{"compound": "amorphous SiO2 surface carrying 4.1 × 10¹⁴ OH/cm²", "system": "band of the rock of CH3 bonded to C (mixed with the rock of CH3 bonded to N; the lower in wavenumber of 2 such; one mode per cell) at the reacting site after the step O-H* + (O)2Hf(NEtMe)2* → (O)3Hf(NEtMe)* + HNEtMe (earlier: Hf(NEtMe)4 binds at O-H and loses NEtMe as HNEtMe, then the grafted group loses NEtMe as HNEtMe to another O-H), lateral cell size 1.5 nm²", "method": "r²SCAN+rVV10", "remark": "one small patch, and a learned potential made the glass; the product may have lower forms", "assigned motion's contribution to the vibrational band [%]": 34}
{"compound": "gaseous CuCl(C2Me2)", "system": "name: (2-butyne)chlorocopper", "method": "binary-encounter-Bethe (BEB) theory on Hartree-Fock orbitals with an ωB97M-V threshold", "remark": "not checked against measurements; its ionization threshold is unsure", "total cross section for ionization by electron impact at 10 eV [Å²]": 0.148, "total cross section for ionization by electron impact at 12 eV [Å²]": 0.819, "total cross section for ionization by electron impact at 15 eV [Å²]": 2.20}
{"compound": "aqueous HO2⁻ etching of the Ti-N bond in TiF3-NHTi(OH)3, the O-O bond of the etchant unbroken (cluster model of oxidised TiN_x surfaces)", "system": "3 additional explicit water molecules, 1 M etchant, pathway in which the metal first binds the incoming group", "method": "PBE0-D3(BJ)/SMD//B3LYP-D4", "remark": "this method missed its lab check; includes the metal's uptake of water; the metal may hold too few waters; forms with a further bridge, which can be much lower, were left out", "third-intermediate free energy relative to infinitely separated reactants (non-water ligand added to the metal, bond still intact, T = 25 °C) [kJ mol⁻¹]": -157.2, "relative Gibbs energy of TS4 (Ti-N bond breaking, 25 °C, separated reactants set to zero) [kJ mol⁻¹]": -126.5, "ΔG of the product complex vs. separated reactants (25 °C) [kJ mol⁻¹]": -199.6}
{"compound": "gaseous P(NH2)(OtBu)2", "system": "name: aminobis(tert-butoxy)phosphine", "method": "ωB97X-D3(BJ)", "Hirshfeld atomic charge of P [e]": 0.26, "q_Hirshfeld(NH2 ligand) [e]": -0.04, "Hirshfeld charge on each tert-butoxo ligand [e]": -0.11}